Simulation summary

## reactant-side complex (gas-phase ligand exchange, InHCl2 + BH3 → InH2Cl + BH2Cl), spin-zero state
r²SCAN-D4//ωB97X-D3(BJ) results
remark: not checked against measurements
enthalpy at 298 K relative to the separated reactants: -109.5 kJ/mol

## isolated Sn adatom on Cl-terminated Si(100)-(2×1) (one Cl per dimer atom)
GGA-PBEsol results
remark: the same calculation in r2SCAN+rVV10 missed its lab check on metal adatoms; the adatom is metastable, as it's lower once it enters or rearranges the surface
adsorption energy from the free atom (negative if bound): -1.906 eV

## interstitial N near the interface of amorphous Al2O3 on amorphous InGaZnO4, 1.1 Å into the amorphous InGaZnO4 from interface 1, bonded to 1 Ga + 2 O at charge +3, bonded to 1 Al + 1 Ga + 1 O + 1 Zn at charge -1
r²SCAN results
remark: one site in one model; a metastable level in HSE06; the glass itself may hold the carrier; not converged with the cell's size; the same calculation in HSE06 missed its lab check
transition level above valence band of amorphous InGaZnO4 (+3/+2): 0.73 eV

## clean Al(111), reaction NH3 → NH2* + H* (dissociative adsorption), 1.10 nm² slab cell
transition-state theory on RPBE//r²SCAN+rVV10 results
remark: r2SCAN+rVV10 missed its lab check on barriers
log10 of the rate of crossing the barrier in s⁻¹ (from the gas at 1 Torr, per free site, 100 °C): -9.0
log10 of the rate of crossing the barrier in s⁻¹ (from the gas at 1 Torr, per free site, 200 °C): -6.5
log10 of the rate of crossing the barrier in s⁻¹ (from the gas at 1 Torr, per free site, 300 °C): -4.8
log10 of the rate of crossing the barrier in s⁻¹ (from the gas at 1 Torr, per free site, 400 °C): -3.6
log10 of the rate constant of crossing the barrier in s⁻¹ (from the adsorbed state, 100 °C): -2.8
log10 of the rate constant of crossing the barrier in s⁻¹ (from the adsorbed state, 200 °C): 0.4

## fluorinated rutile SnO2(110) slab with 4.7 singly coordinated and 4.7 bridge-bonded F atoms per nm² of surface, surface F atom (bonded to Mo of the adsorbate; 0.9 Å above the adsorbate-free surface's top heavy atom) beside reacted MoO2Cl2 (turned into Cl2FMoO2 (with F from the slab, on F and Sn)), 0.78 nm⁻² coverage
HSE06 ΔSCF on r²SCAN+rVV10 geometries results
remark: its lab check passed, but had no case like this; other products may be lower
core-level F 1s binding energy (from the vacuum level of the adsorbate-free surface, calibrated to one measured line): 690.69 eV

## perovskite SrZrO3 with 1 N for O and 1 F for O in 8 formula units, lowest arrangement found, stress-free, space group P1, pseudocubic axes a ≤ b ≤ c
PBEsol on r²SCAN+rVV10 geometries results
remark: not checked against measurements
mean Born effective charge of O along a: -2.86 e
mean Born effective charge of O along b: -2.88 e
mean Born effective charge of O along c: -2.63 e
mean Born effective charge of N along a: -1.94 e
mean Born effective charge of N along b: -1.95 e
mean Born effective charge of N along c: -5.19 e

## wurtzite GaN, niobium substitutional on gallium (Nb_Ga), charge +1, spin 1/2, about C1 symmetry, nucleus: Nb with 4 N at 1.98 to 2.05 Å, part of the defect and with the most spin
r²SCAN on HSE06 geometries results
remark: not checked against measurements
quadrupole coupling eQVzz/h of ⁹³Nb: -61.9 MHz

## In–N bond cleavage in In(OH)F(H2O)-NHIn(OH)2(H2O) (a cluster model of InN) by HF in aqueous solution, microsolvated by 3 extra waters, 1 mol/L etchant, metal binds the entering ligand first
PBE0-D3(BJ)/SMD//B3LYP-D4 results
remark: this method missed its lab check; the metal has fewer neighbors than in many solids, so may react far more easily than its film; the metal may hold too few waters; ωB97M-V's barriers on metals are below measured ones; forms with a further bridge, which can be much lower, were left out
Gibbs energy barrier at 25 °C (largest rise from the reactants or any minimum reached first): 62.1 kJ/mol
log10 of the Eyring rate per bond in s⁻¹ (25 °C, 1 mol/L of etchant): 1.9

## t-phase ZrO2 (P42/nmc) with 12.5% Al (cation-site basis) and 3.12% compensating O vacancies (O-site basis), epitaxial constraint: polar phase (001), biaxial strain -2%, orientation of lowest energy for this phase, 1 SQS, Zr28Al4O62
r²SCAN+rVV10 results
remark: the tetragonal cell is distorted, and is tetragonal only on average
volume per cation site: 32.51 Å³
mean in-plane stress (positive if tensile): -5.0 GPa

## amorphous In-Ga-Zn oxide (In:Ga:Zn = 1:1:4), O atom (neighbours Ga at 1.93 Å (which has 5 O), Zn at 2.02 Å (5 O), Ga at 2.05 Å (5 O), In at 2.20 Å (5 O); 2.44 Å from the defect) at interstitial H (charge -1; as H on metal; nearest metals Zn at 1.8 Å, Ga at 1.8 Å, Zn at 2.2 Å, Zn at 2.5 Å and Zn at 2.7 Å)
r²SCAN ΔSCF results
remark: not checked against measurements; a learned potential made the glass; usually not the lowest form at this charge; without the cell's charged background, about 0.2 eV higher per unit of positive charge
core-level O 1s binding-energy shift (relative to its element's mean in the defect-free film): -0.46 eV

## rock-salt MgO, scandium substitutional on magnesium adjacent to a scandium substitutional on magnesium (Sc_Mg–Sc_Mg), charge 0, spin 1, about D2h symmetry, nucleus: O with 5 Mg at 2.06 to 2.13 Å and 1 Sc at 2.17 Å, 2.17 Å from the atom with the most spin, mean of 4 alike
r²SCAN on HSE06 geometries results
quadrupole coupling eQVzz/h of ¹⁷O: -0.68 MHz
net spin on the atom (in its Voronoi cell): 0.032 electrons

## otherwise clean InP(111)A-2×2, reaction H2(g) + CH3* → H* + CH4(g) (exchange with a surface group; the molecule's H atom bonds to the surface group's C atom, and the rest of the molecule stays on the surface) at a surface In atom, a neighbouring P bears H, 1.80 nm² cell
transition-state theory on HSE06-D3(BJ)//r²SCAN+rVV10 results
remark: not checked against measurements
log10 of the rate of crossing the barrier in s⁻¹ (from the gas at 1 Torr, per free site, 400 °C): -5.9
log10 of the rate of crossing the barrier in s⁻¹ (from the gas at 1 Torr, per free site, 550 °C): -4.2
log10 of the rate of crossing the barrier in s⁻¹ (from the gas at 1 Torr, per free site, 700 °C): -3.1

## m-WO3(001)-supported Mo_5 cluster (bare support), minimum-energy configuration found, non-reacted with the surface
rev-vdW-DF2 results
remark: the same calculation in r2SCAN+rVV10 missed its lab check; includes a change of depth between the clusters; rests on an intact structure that is metastable against reacting with the surface
energy to split into adsorbed clusters of 3 and 2 atoms: 0.39 eV

## α-Al2O3 (R-3c, no. 167), chlorine substitutional on oxygen adjacent to a carbon substitutional on aluminum (Cl_O–C_Al), charge 0, C1 symmetry, local vibrational mode: the highest of 2
PBEsol at r²SCAN's lattice results
remark: its lab check passed, but had no case like this
harmonic wavenumber: 1051 cm-1

## BN (F-43m, no. 216), chromium substitutional on boron (Cr_B), charge +1, spin 1, about Td symmetry, nucleus: N with 3 B at 1.56 Å and 1 Cr at 1.77 Å, 1.77 Å from the atom with the most spin, mean of 4 alike
HSE06 results
principal ¹⁴N hyperfine value (smallest in size): -3.22 MHz
principal ¹⁴N hyperfine value (middle in size): -3.22 MHz
principal ¹⁴N hyperfine value (largest in size): -6.64 MHz
core-polarization part of the isotropic ¹⁴N hyperfine coupling: 1.24 MHz

## the reaction MoO2(acac)2* + H* → MoO2(acac)* + Hacac* on Mo(321) precovered with 7.8 H per nm², 1.67 nm² cell, Hacac: acetylacetone (enol), acac: acetylacetonate
RPBE//rev-vdW-DF2 results
remark: the barrier may be far too high, as the path may not begin at the reactant's lowest pose; DFT didn't follow the whole path
activation barrier from the separately adsorbed reactants: 1.14 eV

## CF2 adsorbed on 4H-SiC(000-1) with monolayer H termination of the top C atoms, molecularly adsorbed at 1.02 per nm²
r²SCAN+rVV10 results
remark: at best metastable, as a reacted form is lower in r2SCAN+rVV10
deformation energy of the surface: 0.00 eV
deformation energy of the adsorbate: 0.00 eV
interaction energy of the deformed adsorbate and surface: -0.16 eV
nonlocal dispersion term of the adsorption energy: -0.12 eV
zero-point energy change on adsorption: 0.02 eV
highest harmonic wavenumber of the adsorbate: 1194 cm-1

## zincite (ZnO), rhenium substitutional on zinc (Re_Zn), charge +2, spin 3/2, about Cs symmetry, nucleus: Zn with 4 O at 1.92 to 2.09 Å, 3.06 Å from the atom with the most spin, mean of 2 alike
DD-PBE0 on HSE06 geometries results
quadrupole coupling eQVzz/h of ⁶⁷Zn: 30.4 MHz
net spin on the atom (in its Voronoi cell): 0.009 electrons

## a-InGaZnO4, O atom (bonded to 1 In, 1 Ga and 1 Zn; 3.39 Å from the defect) at an O vacancy holding one H (charge -1; as H on metal; the missing O was bonded to 3 In; nearest metals In at 1.7 Å, In at 1.8 Å, In at 2.2 Å, Zn at 3.1 Å and In at 3.2 Å)
r²SCAN results
remark: not checked against measurements; a learned potential made the glass; it may ionize in a larger cell; metals trap two of the electrons, and in HSE06 such forms are almost never as stable as charge +1; without the cell's charged background, about 0.2 eV higher per unit of positive charge; with the core hole its sign may differ
initial-state O 1s binding-energy shift (relative to its element's mean in the defect-free film): -0.40 eV
initial-state O 1s binding-energy shift (relative to the same atom without the defect): 0.11 eV

## intermediate of the YF2(H2O)-OY(OH)2(H2O) + HCl reaction (Y2O3 cluster model, Y–O cleavage, in water), 3 further explicit waters, etchant at 1 mol/L, its parts already together, a path on which the metal first binds the new group; at this point: with the bond whole and a new group other than water on the metal
B3LYP-D4/C-PCM results
angle between the new bond and the bond to the leaving group: 92 degrees

## AlCl adsorbed on Al/Rh-terminated RhAl(110) precovered with 7.9 P per nm², 1.01 nm² cell
rev-vdW-DF2 results
remark: the surface itself rearranges; the layer rearranges into a lower form than its reference; the search may have missed a lower arrangement of the layer
shortest bond from adsorbate Al to surface P: 2.41 Å
shortest bond from adsorbate Al to surface Rh: 2.59 Å
shortest bond from adsorbate Al to surface Al: 2.86 Å
Al-Cl bond length within the adsorbate: 2.14 Å

## amorphous gallium-zinc oxide (2:1 Ga:Zn), O atom (bonded to 3 Ga; 2.85 Å from the defect) at an O vacancy with one H 3.5 Å away (charge -1; as H on metal; the missing O was bonded to 2 Ga and 1 Zn; the metals nearest to the vacant site are Ga at 1.3 Å, Ga at 1.8 Å, Zn at 2.1 Å, Ga at 3.2 Å and Ga at 3.5 Å)
r²SCAN results
remark: not checked against measurements; a learned potential made the glass; metals trap two of the electrons; without the cell's charged background, about 0.2 eV higher per unit of positive charge; with the core hole its sign may differ
initial-state O 1s binding-energy shift (relative to its element's mean in the defect-free film): 0.17 eV
initial-state O 1s binding-energy shift (relative to the same atom without the defect): -0.24 eV

## anatase TiO2, magnesium substitutional on titanium (Mg_Ti), μ_tot(q = -1) = 1 μB, μ_tot(q = -2) = 0 μB
r²SCAN results
remark: one charge is never the lowest (negative U); such energies were too low in their lab check
vertical emission energy if radiative (electron capture at charge -1): 1.04 eV

## Si0.5Ge0.5(100)-p(2×2) (clean, asymmetric-dimer model), C atom (in C8H13Pt; bonded to 3 C) of reacted Pt(MeCp)Me3 (split into C8H13Pt (on Ge and Si) and CH3 (on Si)), 0.82 nm⁻² coverage
r²SCAN ΔSCF on r²SCAN+rVV10 geometries results
remark: not checked against measurements; one random arrangement of the alloy; other products may be lower; less sure, as electrons probably drifted into a level that the hole pulls down
core-level C 1s binding-energy shift (relative to C bonded to 3 C and Pt in gaseous Pt(MeCp)Me3): -0.91 eV
final-state (screening) part of the C 1s shift (relative to C bonded to 3 C and Pt in gaseous Pt(MeCp)Me3): -2.03 eV